## Pd8Bi2As in P4/mmm
r²SCAN results
lightness (L*): 82
redness (a*): 2
CIE 1976 b* coordinate: 2
colour coordinate C* (CIELAB): 3

## Mg2Ag5Zn5 in C2/m
r²SCAN results
lightness (L*): 88
redness (a*): 1
CIE 1976 b* coordinate: 1
colour coordinate C* (CIELAB): 1

## NiZn15 in P-6m2, No. 187
r²SCAN results
lightness (L*): 88
redness (a*): -1
CIE 1976 b* coordinate: 1
colour coordinate C* (CIELAB): 1

## Ba4HfNb9O18 in P4/mmm, No. 123
r²SCAN results
lightness (L*): 66
redness (a*): -3
CIE 1976 b* coordinate: 16
colour coordinate C* (CIELAB): 16

## CeGaNi in P-62m, No. 189
r²SCAN results
lightness (L*): 77
redness (a*): 0.00
CIE 1976 b* coordinate: -2
colour coordinate C* (CIELAB): 2

## Mg4NiZn3 in P4/mmm, No. 123
r²SCAN results
lightness (L*): 91
redness (a*): 0.00
CIE 1976 b* coordinate: 2
colour coordinate C* (CIELAB): 2

## Ce2Sc2Si2C in I4/mmm
r²SCAN results
lightness (L*): 71
redness (a*): 1
CIE 1976 b* coordinate: -1
colour coordinate C* (CIELAB): 2

## Cu2GaSnTe4 in I-42m
r2SCAN+rVV10 results
lightness (L*): 65
redness (a*): 1
CIE 1976 b* coordinate: 0.00
colour coordinate C* (CIELAB): 1

## SrMg5Sn3 in Cmcm
r²SCAN results
lightness (L*): 81
redness (a*): 1
CIE 1976 b* coordinate: -3
colour coordinate C* (CIELAB): 3

## B12ScSr in P4/mmm, No. 123
r²SCAN results
lightness (L*): 63
redness (a*): -1
CIE 1976 b* coordinate: 1
colour coordinate C* (CIELAB): 2

## URh2B2C in I4/mmm
r²SCAN results
lightness (L*): 79
redness (a*): 0.00
CIE 1976 b* coordinate: 3
colour coordinate C* (CIELAB): 3

## AgLa2RhZn in P21/m, No. 11
r²SCAN results
lightness (L*): 77
redness (a*): 2
CIE 1976 b* coordinate: 1
colour coordinate C* (CIELAB): 2

## BiMnSe2 in R-3m, No. 166
r2SCAN+rVV10 results
lightness (L*): 73
redness (a*): 0.00
CIE 1976 b* coordinate: -1
colour coordinate C* (CIELAB): 1

## Ba2Zn2Al3 in C2/m
r²SCAN results
lightness (L*): 75
redness (a*): 0.00
CIE 1976 b* coordinate: -2
colour coordinate C* (CIELAB): 2

## ordered Mg7Ga0.5Al0.5 in P-6m2, No. 187
r²SCAN results
lightness (L*): 96
redness (a*): 0.00
CIE 1976 b* coordinate: 0.00
colour coordinate C* (CIELAB): 0.00

## Ga2In4La3 in C2/m, No. 12
r²SCAN results
lightness (L*): 74
redness (a*): 1
CIE 1976 b* coordinate: -1
colour coordinate C* (CIELAB): 1

## Al4IrLaSi2 in P4/mmm, No. 123
r²SCAN results
lightness (L*): 78
redness (a*): 0.00
CIE 1976 b* coordinate: 4
colour coordinate C* (CIELAB): 4

## Cu2Ge4Y3 in C2/m, No. 12
r²SCAN results
lightness (L*): 75
redness (a*): 0.00
CIE 1976 b* coordinate: 5
colour coordinate C* (CIELAB): 5

## Ga2Ni3Y in P6/mmm, No. 191
r²SCAN results
lightness (L*): 81
redness (a*): 3
CIE 1976 b* coordinate: 13
colour coordinate C* (CIELAB): 13

## Lu2CTe in P63/mmc
r²SCAN results
lightness (L*): 67
redness (a*): -3
CIE 1976 b* coordinate: 3
colour coordinate C* (CIELAB): 4

## ordered ScMg0.5Hg0.5 in Fm-3m, No. 225
r²SCAN results
lightness (L*): 73
redness (a*): 2
CIE 1976 b* coordinate: -1
colour coordinate C* (CIELAB): 2

## FeY in P63/mmc, No. 194
r2SCAN+rVV10 results
lightness (L*): 75
redness (a*): 0.00
CIE 1976 b* coordinate: 0.00
colour coordinate C* (CIELAB): 0.00

## BaPd2Sb2 in I4/mmm, No. 139
r2SCAN+rVV10 results
lightness (L*): 75
redness (a*): -4
CIE 1976 b* coordinate: 6
colour coordinate C* (CIELAB): 8

## Bi6Ca4Rh7 in Im-3m, No. 229
r²SCAN results
lightness (L*): 79
redness (a*): 0.00
CIE 1976 b* coordinate: 5
colour coordinate C* (CIELAB): 5